With optPBE-vdW, we obtain for the Ag_Pt defect in CoPtNiAl3 (#123) (substitution level 1/8) a DOS near E_F (about ±0.4 eV) of 0.442 states/eV per atom.